SrRu2SnO6 [Fm-3m] / TPSS / calculated band gap 0.00 eV
bcc elemental antimony / GGA-PBEsol / density of states within about 0.2 eV of the Fermi level 0.604 states/eV per atom / mean Fermi velocity 14.54 10⁵ m/s